Relaxed structures from a DFT study of interstitial C near the interface of SiO2 on the polar faces of 4H-SiC (model 3)

They can include metastable forms and reference structures, such as a clean host or a free molecule. Learned potentials proposed many of the starting structures, and made any amorphous part.

A periodic cell (C92H8O62Si119, charge +1, net moment 1 μB), relaxed in r2SCAN:
281
Lattice="11.0972 0 0 -0.4268 11.089 0 -0.2774 0.1456 26.3739" pbc="T T T"
C 10.186 3.151 0.47
C 0.101 0.033 0.611
C 8.075 0.828 0.615
C 7.144 3.78 0.644
C 4.138 4.51 0.588
C 3.301 7.507 0.569
C 5.051 1.536 0.674
C 1.986 2.192 0.705
C 1.188 5.273 0.703
C 6.33 6.726 0.742
C 5.549 9.669 0.653
Si 9.886 1.366 0.823
C 9.311 5.996 0.777
C 0.349 8.196 0.785
C 8.531 9.001 0.799
C 2.458 10.413 0.799
Si 3.737 2.766 1.213
Si 0.762 3.544 1.239
Si 2.894 5.768 1.243
Si 6.754 2.052 1.276
Si 8.861 4.26 1.256
Si 5.86 4.997 1.281
Si -0.089 6.478 1.349
Si 8.041 7.224 1.327
Si 5.034 7.962 1.277
Si 7.217 10.213 1.345
Si 4.224 10.892 1.26
Si 2.051 8.668 1.354
Si 10.24 9.473 1.376
Si 1.659 0.544 1.556
C 10.248 1.457 2.647
C 3.71 2.77 3.143
C 6.644 2.035 3.174
C 0.779 3.548 3.162
C 8.855 4.211 3.176
C 5.861 4.989 3.176
C 2.899 5.749 3.157
C -0.093 6.457 3.234
C 8.024 7.223 3.216
C 5.01 7.944 3.178
C 2.044 8.666 3.244
C 7.155 10.146 3.232
C 4.198 10.878 3.178
C 10.181 9.452 3.275
C 1.71 0.506 3.359
C 9.312 1.162 3.526
Si 6.298 0.292 3.85
Si 5.392 3.277 3.806
Si 2.48 4.033 3.804
Si 10.564 4.729 3.843
Si 7.578 5.484 3.817
Si 4.59 6.224 3.821
Si 6.708 8.412 3.844
Si 3.401 1.039 3.868
Si 0.545 1.829 3.854
Si 8.235 2.603 3.912
Si 1.616 6.945 3.86
Si 9.738 7.69 3.87
Si 3.747 9.167 3.852
Si 0.785 9.882 3.941
Si 8.815 10.484 4.02
C 6.304 0.287 5.743
C 0.319 1.773 5.718
C 5.43 3.256 5.708
C 2.455 3.997 5.71
C 10.566 4.727 5.736
C 7.578 5.472 5.717
C 4.584 6.212 5.717
C 6.713 8.416 5.738
C 3.739 9.168 5.747
C 3.334 1.04 5.756
C 8.402 2.529 5.771
C 1.611 6.945 5.752
C 9.723 7.683 5.762
C 0.758 9.893 5.812
C 8.853 10.584 5.853
Si 5.862 4.982 6.347
Si 1.615 0.54 6.397
Si 9.703 1.27 6.362
Si 6.694 2.017 6.375
Si 3.734 2.771 6.366
Si 0.753 3.508 6.37
Si 8.86 4.255 6.375
Si 2.885 5.716 6.371
Si -0.093 6.453 6.386
Si 8.006 7.194 6.369
Si 5.007 7.927 6.375
Si 2.042 8.661 6.411
Si 7.13 10.123 6.415
Si 4.169 10.886 6.387
Si 10.155 9.382 6.453
C 9.715 1.275 8.24
C 6.709 2.012 8.243
C 3.728 2.766 8.244
C 8.868 4.247 8.244
C 5.861 4.98 8.23
C 8.011 7.196 8.25
C 1.599 0.549 8.285
C 0.756 3.5 8.256
C 2.88 5.715 8.259
C -0.092 6.465 8.274
C 5.005 7.925 8.26
C 2.033 8.665 8.296
C 10.15 9.402 8.324
C 7.142 10.128 8.282
C 4.157 10.884 8.264
Si 7.15 3.749 8.844
Si 10.986 0.05 8.935
Si 8.004 0.775 8.869
Si 4.993 1.529 8.883
Si 2.036 2.276 8.919
Si 10.143 2.996 8.876
Si 4.15 4.482 8.89
Si 1.178 5.228 8.912
Si 9.298 5.975 8.892
Si 6.305 6.705 8.875
Si 3.303 7.429 8.928
Si 8.439 8.904 8.937
Si 5.432 9.647 8.904
Si 2.452 10.394 8.92
Si 0.333 8.181 8.962
C 7.999 0.764 10.737
C 7.156 3.749 10.702
C 10.977 0.059 10.841
C 4.987 1.528 10.76
C 2.038 2.282 10.824
C 10.143 2.986 10.752
C 4.141 4.483 10.781
C 1.171 5.233 10.81
C 9.313 5.978 10.772
C 6.313 6.709 10.75
C 3.293 7.425 10.834
C 8.449 8.897 10.843
C 5.433 9.642 10.78
C 2.447 10.4 10.811
C 0.334 8.2 10.874
Si 6.716 2.016 11.292
Si 8.875 4.24 11.319
Si 5.869 4.98 11.317
Si 1.6 0.554 11.447
Si 9.662 1.287 11.435
Si 0.734 3.509 11.418
Si 5.017 7.911 11.404
Si 7.148 10.132 11.398
Si 4.162 10.885 11.402
Si 3.754 2.774 11.475
Si 2.867 5.695 11.482
Si -0.09 6.47 11.475
Si 8.018 7.152 11.451
Si 2.046 8.691 11.503
Si 10.145 9.431 11.526
C 6.71 1.995 13.099
C 8.9 4.251 13.138
C 5.851 4.984 13.131
C 1.601 0.587 13.326
C 0.704 3.515 13.295
C 5.022 7.879 13.274
C 7.134 10.108 13.269
C 4.183 10.882 13.281
C 9.608 1.297 13.357
C 2.86 5.674 13.439
C -0.067 6.483 13.391
C 8.022 7.107 13.374
C 2.076 8.721 13.434
C 3.786 2.78 13.451
C 10.15 9.458 13.486
Si 6.316 0.331 13.78
Si 3.355 1.024 13.925
Si 0.234 1.793 13.851
Si 8.278 2.651 13.869
Si 5.642 3.298 13.899
Si 10.508 4.756 13.895
Si 7.531 5.262 13.893
Si 4.627 6.137 13.875
Si 6.734 8.35 13.858
Si 2.382 3.913 14.05
Si 1.647 6.994 14.044
Si 9.712 7.681 14.028
Si 3.849 9.16 13.975
Si 8.772 10.659 14.008
Si 0.803 9.992 14.078
C 7.158 3.726 15.117
O 6.435 0.551 15.395
O 3.418 0.85 15.547
O 0.086 1.867 15.463
O 10.201 4.821 15.523
O 4.848 5.935 15.485
H 9.701 7.649 15.51
O 6.694 8.252 15.482
O 4.217 9.147 15.605
O 8.449 10.676 15.641
O 2.044 3.637 15.681
O 1.777 7.197 15.678
O 1.013 10.243 15.722
H 7.164 3.72 16.203
Si 1.009 2.647 16.532
Si 5.537 8.746 16.507
Si 7.099 11.101 16.46
Si 2.398 0.169 16.603
Si 10.506 4.881 17.109
Si 4.701 6.043 17.083
Si 1.862 6.753 17.234
O 1.7 1.445 17.347
O 6.29 9.952 17.291
O 7.899 1.209 17.459
O 0.001 3.431 17.524
O 0.576 5.882 17.501
O 3.167 5.856 17.496
O 5.191 7.534 17.517
O 5.513 4.866 17.811
O 2.732 10.534 17.816
O 9.314 5.488 18.028
O 1.836 7.854 18.419
Si 7.6 1.669 18.956
O 7.04 3.181 19.018
Si 5.729 4.105 19.217
Si 9.631 6.273 19.441
O 10.513 7.651 19.422
Si 2.587 10.534 19.429
O 4.471 3.177 19.642
O 6.535 0.678 19.69
Si 0.914 8.223 19.713
O 8.999 1.608 19.77
O 1.161 9.834 19.836
O 3.838 9.618 19.923
O 8.185 6.684 20.012
O 3.075 0.938 20.073
O 5.991 5.217 20.36
O 10.428 5.178 20.354
O 5.886 7.875 20.495
Si 3.859 2.177 20.771
Si 6.779 6.563 20.783
Si 4.785 8.932 21.036
O 1.362 7.627 21.167
Si 6.289 0.593 21.301
Si 9.056 1.696 21.373
O 5.043 1.543 21.683
O 2.934 3.039 21.775
O 9.4 3.195 21.824
Si 10.358 4.491 21.811
O 5.589 10.153 21.76
O 10.152 0.683 21.983
O 7.623 1.213 21.988
O 3.828 8.117 22.045
O 2.79 5.694 22.09
Si 2.475 7.274 22.285
O 0.692 4.123 22.441
O 7.12 6.422 22.368
Si 2.293 4.249 22.62
O 9.655 5.556 22.784
O 8.772 9.654 23.241
Si 8.269 6.021 23.416
Si 9.542 11.07 23.412
O 2.031 7.6 23.855
O -0.064 11.019 24.042
O 2.694 4.203 24.212
O 8.707 7.294 24.297
Si 8.092 8.753 24.4
O 9.075 0.834 24.466
O 7.753 4.96 24.497
O 6.486 8.632 24.504
O 7.182 2.458 24.612
O 5.271 4.111 24.589
O 5.968 11.119 24.622
O 4.104 6.41 24.747
O 3.995 9.113 24.666
Si 3.192 7.74 25.026
Si 7.597 1.008 25.123
Si 3.921 4.828 25.087
Si 6.76 3.893 25.159
Si 5.414 9.684 25.162
Si 0.939 0.354 25.473
O 1.455 1.934 25.659
O 1.842 10.504 25.731
H 9.962 3.574 25.783
O 8.562 9.451 25.776
H 4.763 1.659 25.948
H 0.861 5.448 25.978
H 6.074 6.869 26.02
H 9.065 6.166 26.061
H 0.061 8.35 26.06

A periodic cell (C92H8O62Si119, charge +1, net moment 1 μB), relaxed in r2SCAN:
281
Lattice="11.0972 0 0 -0.4268 11.089 0 -0.2774 0.1456 26.3739" pbc="T T T"
Si 10.279 1.359 0.283
C 10.288 3.198 0.308
C -0.114 11.052 0.516
C 4.155 4.499 0.583
C 3.312 7.478 0.561
C 5.017 1.529 0.7
C 2.031 2.189 0.701
C 7.15 3.759 0.66
C 1.211 5.267 0.705
C 6.34 6.716 0.741
C 5.526 9.621 0.677
C 9.325 5.979 0.754
C 0.363 8.182 0.761
C 8.531 9.02 0.837
C 2.542 10.38 0.82
C 7.912 0.8 0.894
Si 3.743 2.773 1.236
Si 0.797 3.541 1.24
Si 8.895 4.219 1.226
Si 2.908 5.752 1.249
Si 5.873 4.992 1.293
Si -0.077 6.468 1.343
Si 8.054 7.211 1.333
Si 5.024 7.925 1.295
Si 4.251 10.879 1.311
Si 6.654 2.079 1.379
Si 2.067 8.645 1.35
Si 10.269 9.475 1.361
Si 7.14 10.134 1.439
Si 1.731 0.534 1.547
C 9.202 1.113 1.66
C 9.568 1.229 3.135
C 0.723 3.48 3.134
C 8.867 4.205 3.141
C 6.675 2.037 3.237
C 3.711 2.762 3.152
C 5.858 4.976 3.179
C 2.884 5.72 3.157
C -0.094 6.455 3.22
C 8.02 7.209 3.211
C 5.002 7.925 3.188
C 2.042 8.66 3.234
C 10.177 9.442 3.241
C 4.171 10.884 3.206
C 1.602 0.53 3.333
C 7.129 10.128 3.279
Si 0.254 1.766 3.794
Si 8.385 2.52 3.848
Si 5.407 3.269 3.841
Si 2.437 3.989 3.797
Si 10.558 4.724 3.815
Si 7.585 5.459 3.803
Si 4.578 6.204 3.827
Si 6.283 0.294 3.879
Si 3.329 1.046 3.87
Si 1.611 6.937 3.853
Si 9.73 7.695 3.852
Si 6.707 8.399 3.863
Si 3.741 9.158 3.858
Si 0.765 9.88 3.917
Si 8.841 10.609 3.886
C 3.31 1.037 5.75
C 0.284 1.768 5.701
C 8.417 2.509 5.729
C 5.421 3.254 5.725
C 2.438 3.987 5.7
C 10.561 4.727 5.712
C 7.576 5.46 5.704
C 4.577 6.204 5.718
C 1.605 6.942 5.741
C 9.716 7.689 5.743
C 6.71 8.406 5.745
C 3.733 9.162 5.747
C 6.289 0.287 5.754
C 0.753 9.892 5.788
C 8.855 10.627 5.762
Si 0.735 3.494 6.347
Si 8.857 4.236 6.348
Si 5.86 4.978 6.346
Si 1.588 0.545 6.374
Si 9.695 1.272 6.366
Si 6.706 2.018 6.359
Si 3.72 2.766 6.362
Si 2.874 5.707 6.362
Si -0.102 6.453 6.368
Si 8.005 7.185 6.359
Si 5.002 7.921 6.375
Si 2.032 8.66 6.399
Si 10.139 9.402 6.405
Si 7.142 10.131 6.379
Si 4.155 10.885 6.383
C 9.707 1.269 8.24
C 6.711 2.011 8.232
C 3.721 2.763 8.239
C 0.748 3.496 8.242
C 8.866 4.24 8.225
C 5.859 4.978 8.227
C 2.874 5.711 8.25
C 8.009 7.19 8.24
C 1.59 0.547 8.271
C -0.098 6.462 8.259
C 5.001 7.922 8.256
C 2.026 8.665 8.285
C 10.139 9.407 8.291
C 7.147 10.128 8.257
C 4.15 10.883 8.258
Si 7.15 3.746 8.835
Si 8 0.772 8.861
Si 4.992 1.528 8.871
Si 2.027 2.272 8.907
Si 10.138 2.992 8.865
Si 4.145 4.48 8.881
Si 1.171 5.223 8.897
Si 9.294 5.968 8.877
Si 6.303 6.703 8.867
Si 3.297 7.427 8.918
Si 0.322 8.183 8.939
Si 8.437 8.903 8.919
Si 5.434 9.647 8.887
Si 2.445 10.394 8.909
Si 10.553 11.136 8.922
C 7.997 0.761 10.731
C 10.141 2.983 10.745
C 7.156 3.747 10.696
C 6.312 6.707 10.743
C 4.987 1.527 10.752
C 2.036 2.279 10.815
C 4.14 4.481 10.773
C 1.169 5.23 10.799
C 9.312 5.974 10.761
C 3.291 7.424 10.826
C 8.448 8.896 10.831
C 5.435 9.642 10.769
C 2.447 10.399 10.804
C 10.549 11.145 10.832
C 0.33 8.2 10.858
Si 6.715 2.013 11.286
Si 8.875 4.238 11.311
Si 5.869 4.977 11.307
Si 1.598 0.552 11.437
Si 9.661 1.284 11.426
Si 0.732 3.506 11.408
Si 8.018 7.15 11.438
Si 5.016 7.91 11.393
Si 7.148 10.13 11.393
Si 4.165 10.884 11.395
Si 3.752 2.772 11.463
Si 2.865 5.693 11.471
Si -0.091 6.468 11.461
Si 2.043 8.689 11.491
Si 10.143 9.429 11.515
C 6.712 1.993 13.095
C 8.903 4.25 13.133
C 5.853 4.982 13.123
C 1.602 0.585 13.32
C 0.705 3.514 13.289
C 5.024 7.877 13.267
C 7.136 10.107 13.269
C 4.19 10.88 13.28
C 9.61 1.295 13.352
C 3.787 2.779 13.441
C 2.862 5.672 13.431
C -0.064 6.483 13.382
C 8.025 7.106 13.364
C 2.078 8.718 13.427
C 10.152 9.457 13.479
Si 6.323 0.333 13.789
Si 0.236 1.792 13.844
Si 6.737 8.348 13.849
Si 3.358 1.023 13.915
Si 8.28 2.65 13.862
Si 5.644 3.297 13.891
Si 10.511 4.756 13.889
Si 7.533 5.262 13.883
Si 4.629 6.133 13.866
Si 2.385 3.911 14.04
Si 1.65 6.991 14.037
Si 9.713 7.679 14.018
Si 3.852 9.157 13.967
Si 8.776 10.658 14.006
Si 0.806 9.989 14.069
C 7.161 3.726 15.111
O 6.464 0.568 15.407
O 3.425 0.851 15.539
O 0.089 1.864 15.458
O 10.214 4.826 15.523
O 4.851 5.927 15.478
H 9.701 7.645 15.501
O 6.701 8.245 15.475
O 4.223 9.139 15.601
O 8.461 10.677 15.645
O 2.049 3.634 15.675
O 1.782 7.186 15.675
O 1.023 10.239 15.716
H 7.166 3.72 16.196
Si 1.016 2.642 16.524
Si 5.544 8.736 16.499
Si 7.117 11.095 16.476
Si 2.408 0.166 16.592
Si 10.521 4.88 17.108
Si 4.714 6.029 17.076
Si 1.876 6.747 17.232
O 1.706 1.439 17.34
O 6.292 9.941 17.289
O 7.937 1.153 17.534
O 0.012 3.427 17.522
O 3.181 5.849 17.498
O 0.589 5.88 17.514
O 5.208 7.519 17.512
O 5.526 4.847 17.804
O 2.752 10.534 17.805
O 9.332 5.481 18.041
O 1.856 7.85 18.42
Si 7.613 1.639 19.018
O 7.052 3.156 19.043
Si 5.749 4.101 19.218
Si 9.642 6.299 19.433
O 10.519 7.679 19.396
Si 2.597 10.543 19.414
O 4.488 3.186 19.664
Si 0.923 8.237 19.699
O 6.534 0.669 19.76
O 1.167 9.848 19.816
O 8.98 1.583 19.906
O 3.843 9.637 19.942
O 3.072 0.951 20.049
O 8.195 6.718 19.997
O 6.012 5.235 20.342
O 10.441 5.244 20.394
O 5.903 7.903 20.509
Si 3.839 2.185 20.768
Si 6.793 6.581 20.771
Si 4.78 8.935 21.054
O 1.346 7.661 21.17
Si 6.25 0.598 21.363
Si 8.957 1.819 21.497
O 4.991 1.54 21.716
O 2.884 3.038 21.751
O 9.221 3.367 21.817
Si 10.324 4.553 21.843
O 5.557 10.155 21.822
O 3.824 8.081 22.031
O 7.555 1.248 22.095
O 2.71 5.682 22.08
O 10.099 1.01 22.307
Si 2.453 7.271 22.282
O 7.142 6.426 22.354
O 0.635 4.073 22.463
Si 2.245 4.232 22.619
O 9.697 5.627 22.858
Si 8.276 6.075 23.432
O 8.703 9.913 23.378
Si 10.023 0.138 23.631
O 2.04 7.598 23.86
O 0.036 11.031 24.061
O 2.7 4.182 24.197
O 8.718 7.405 24.237
Si 8.068 8.837 24.421
O 7.731 5.015 24.513
O 6.475 8.65 24.483
O 5.287 4.051 24.591
O 4.028 9.081 24.649
O 7.294 2.454 24.695
O 4.117 6.376 24.726
O 6.051 11.129 24.756
O 9.261 0.939 24.977
Si 3.216 7.712 25.022
Si 3.934 4.795 25.079
Si 6.78 3.901 25.182
Si 5.416 9.669 25.205
Si 7.577 1.043 25.379
Si 1.176 0.301 25.457
O 1.555 1.923 25.639
H 10.188 3.834 25.716
O 2.078 10.491 25.712
O 8.494 9.511 25.813
H 4.757 1.669 25.976
H 0.889 5.436 25.98
H 9.087 6.175 26.041
H 6.069 6.855 26.019
H 0.083 8.328 26.036

A periodic cell (C92H8O62Si119, charge +1, net moment 1 μB), relaxed in r2SCAN:
281
Lattice="11.0972 0 0 -0.4268 11.089 0 -0.2774 0.1456 26.3739" pbc="T T T"
C 8.03 0.827 0.604
C 10.145 3.094 0.611
C 7.136 3.796 0.643
C 4.125 4.528 0.582
C 3.275 7.521 0.561
C 5.496 9.677 0.624
C 0.046 0.092 0.682
C 5.029 1.557 0.671
C 1.964 2.219 0.718
C 1.163 5.271 0.704
C 6.313 6.742 0.734
C 0.341 8.207 0.746
C 9.3 6.018 0.755
C 8.507 9.02 0.771
C 2.417 10.443 0.813
Si 9.789 1.347 1.121
Si 3.72 2.785 1.207
Si 2.872 5.778 1.233
Si 6.741 2.057 1.266
Si 0.735 3.547 1.274
Si 8.854 4.291 1.261
Si 5.851 5.011 1.273
Si -0.101 6.497 1.33
Si 8.028 7.243 1.309
Si 5.008 7.974 1.262
Si 2.03 8.692 1.347
Si 10.236 9.481 1.329
Si 7.157 10.217 1.287
Si 4.189 10.915 1.251
Si 1.621 0.577 1.58
C 9.759 1.402 3.019
C 3.727 2.785 3.142
C 6.735 2.043 3.17
C 0.76 3.55 3.177
C 8.862 4.286 3.167
C 5.862 5.004 3.17
C 2.888 5.764 3.151
C -0.096 6.504 3.221
C 8.015 7.25 3.207
C 5.005 7.97 3.167
C 2.028 8.7 3.244
C 10.166 9.471 3.223
C 7.153 10.188 3.168
C 4.173 10.912 3.178
C 1.611 0.57 3.381
Si 8.877 10.787 3.554
Si 6.31 0.316 3.82
Si 0.327 1.848 3.836
Si 8.449 2.561 3.764
Si 5.443 3.275 3.793
Si 2.469 4.035 3.794
Si 10.572 4.775 3.82
Si 7.578 5.505 3.804
Si 4.585 6.237 3.803
Si 1.613 6.973 3.847
Si 9.722 7.736 3.846
Si 6.716 8.454 3.81
Si 3.737 9.193 3.837
Si 3.346 1.07 3.858
Si 0.745 9.918 3.924
C 9.407 0.041 5.322
C 6.317 0.276 5.733
C 0.392 1.865 5.74
C 8.441 2.578 5.688
C 5.455 3.248 5.698
C 2.488 4.023 5.706
C 10.586 4.748 5.727
C 7.574 5.486 5.708
C 4.578 6.202 5.707
C 1.617 6.962 5.749
C 6.66 8.359 5.714
C 3.733 9.178 5.742
C 3.33 1.049 5.752
C 9.724 7.655 5.753
C 0.735 9.908 5.82
C 8.738 10.144 6.151
Si 6.742 2.02 6.335
Si 8.869 4.29 6.34
Si 5.867 4.979 6.334
Si 1.613 0.569 6.396
Si 9.805 1.518 6.361
Si 3.752 2.779 6.354
Si 0.803 3.563 6.37
Si 2.893 5.726 6.366
Si -0.073 6.444 6.382
Si 7.996 7.187 6.362
Si 4.969 7.901 6.364
Si 2.046 8.673 6.409
Si 4.16 10.898 6.377
Si 6.948 10.007 6.475
Si 10.264 9.235 6.575
C 9.725 1.264 8.212
C 6.729 2.015 8.215
C 3.74 2.77 8.237
C 8.879 4.249 8.223
C 5.868 4.981 8.222
C 8.016 7.199 8.247
C 1.608 0.554 8.288
C 0.772 3.514 8.261
C 2.886 5.72 8.26
C -0.079 6.467 8.28
C 5.004 7.924 8.258
C 2.041 8.668 8.303
C 7.12 10.115 8.323
C 4.16 10.887 8.261
C 10.184 9.373 8.408
Si 7.161 3.751 8.829
Si -0.091 0.05 8.941
Si 8.004 0.778 8.854
Si 5.007 1.534 8.869
Si 2.049 2.282 8.918
Si 10.156 3.006 8.872
Si 4.158 4.485 8.886
Si 1.189 5.231 8.921
Si 9.308 5.975 8.888
Si 6.307 6.704 8.872
Si 3.309 7.427 8.933
Si 5.408 9.641 8.929
Si 2.457 10.399 8.924
Si 0.366 8.161 9.012
Si 8.442 8.891 8.964
C 8.009 0.762 10.726
C 10.15 2.984 10.746
C 7.164 3.749 10.691
C 6.319 6.709 10.749
C -0.114 0.061 10.844
C 4.997 1.528 10.751
C 2.048 2.282 10.823
C 4.148 4.484 10.778
C 1.179 5.233 10.818
C 9.322 5.978 10.771
C 3.3 7.425 10.84
C 5.43 9.639 10.796
C 2.452 10.4 10.816
C 0.351 8.191 10.907
C 8.454 8.893 10.858
Si 6.725 2.016 11.284
Si 8.88 4.239 11.314
Si 5.876 4.978 11.313
Si 1.607 0.556 11.45
Si 9.668 1.286 11.435
Si 0.743 3.507 11.418
Si 5.022 7.906 11.413
Si 7.151 10.132 11.402
Si 4.165 10.89 11.408
Si 3.764 2.775 11.472
Si 2.875 5.693 11.487
Si -0.082 6.463 11.492
Si 8.023 7.147 11.457
Si 2.06 8.691 11.519
Si 10.154 9.429 11.537
C 6.718 1.993 13.092
C 8.906 4.248 13.133
C 5.858 4.983 13.127
C 1.606 0.587 13.329
C 0.708 3.513 13.295
C 5.029 7.877 13.28
C 7.139 10.109 13.272
C 4.188 10.884 13.284
C 9.614 1.296 13.355
C 3.793 2.78 13.448
C 2.867 5.673 13.441
C -0.061 6.479 13.404
C 8.028 7.104 13.379
C 2.087 8.722 13.443
C 10.156 9.458 13.492
Si 6.322 0.332 13.782
Si 3.361 1.025 13.929
Si 0.24 1.793 13.853
Si 8.284 2.65 13.866
Si 5.649 3.296 13.895
Si 10.511 4.751 13.9
Si 7.537 5.258 13.892
Si 4.634 6.134 13.877
Si 6.741 8.349 13.863
Si 2.388 3.912 14.05
Si 9.717 7.679 14.036
Si 3.857 9.161 13.982
Si 8.778 10.66 14.012
Si 1.656 6.993 14.05
Si 0.81 9.993 14.084
C 7.164 3.722 15.113
O 6.442 0.556 15.395
O 3.422 0.851 15.549
O 0.088 1.868 15.463
O 10.193 4.808 15.524
O 4.853 5.933 15.485
H 9.702 7.65 15.518
O 6.704 8.252 15.486
O 4.228 9.151 15.609
O 8.454 10.68 15.642
O 2.047 3.636 15.679
O 1.79 7.202 15.68
O 1.016 10.246 15.725
H 7.169 3.715 16.199
Si 1.011 2.648 16.534
Si 5.547 8.746 16.512
Si 7.105 11.106 16.464
Si 2.402 0.171 16.607
Si 10.503 4.88 17.111
Si 4.704 6.041 17.084
Si 1.864 6.753 17.237
O 1.704 1.448 17.348
O 6.298 9.954 17.292
O 7.902 1.216 17.458
O 0.005 3.432 17.526
O 0.574 5.884 17.484
O 3.169 5.857 17.497
O 5.198 7.531 17.517
O 5.513 4.859 17.801
O 2.735 10.534 17.816
O 9.311 5.489 18.024
O 1.832 7.853 18.419
Si 7.6 1.673 18.957
O 7.036 3.183 19.018
Si 5.722 4.102 19.213
Si 9.624 6.274 19.44
O 10.504 7.654 19.411
Si 2.583 10.535 19.43
O 4.463 3.174 19.63
O 6.535 0.677 19.683
Si 0.904 8.226 19.71
O 9.002 1.618 19.766
O 1.154 9.836 19.827
O 3.834 9.619 19.921
O 8.176 6.678 20.01
O 3.066 0.94 20.07
O 5.975 5.221 20.349
O 10.43 5.18 20.345
O 5.881 7.877 20.497
Si 3.851 2.18 20.766
Si 6.768 6.56 20.781
Si 4.779 8.935 21.038
O 1.349 7.63 21.161
Si 6.286 0.597 21.296
Si 9.056 1.705 21.371
O 5.038 1.546 21.673
O 2.929 3.047 21.766
O 9.396 3.206 21.82
Si 10.356 4.5 21.808
O 5.584 10.158 21.756
O 10.15 0.689 21.976
O 7.618 1.225 21.975
O 3.816 8.121 22.041
O 2.782 5.7 22.082
Si 2.462 7.278 22.281
O 0.688 4.13 22.439
O 7.104 6.405 22.364
Si 2.289 4.255 22.616
O 9.653 5.579 22.765
O 8.751 9.663 23.218
Si 8.265 6.022 23.408
Si 9.517 11.082 23.408
O 2.005 7.606 23.844
O -0.109 11.04 24.077
O 2.698 4.211 24.204
O 8.678 7.307 24.28
O 9.039 0.852 24.432
Si 8.066 8.768 24.378
O 7.778 4.951 24.491
O 6.459 8.65 24.493
O 7.146 2.468 24.61
O 5.278 4.161 24.582
O 3.955 9.135 24.642
O 5.949 11.136 24.613
O 4.082 6.434 24.742
Si 3.164 7.758 25.017
Si 7.586 1.025 25.122
Si 3.915 4.85 25.082
Si 5.378 9.705 25.136
Si 6.759 3.909 25.159
Si 0.853 0.416 25.514
O 1.396 1.989 25.671
O 8.557 9.462 25.749
O 1.768 10.566 25.758
H 4.754 1.682 25.945
H 9.918 3.344 25.892
H 0.835 5.426 25.978
H 9.058 6.196 26.04
H 6.057 6.884 26.012
H 0.081 8.351 26.022
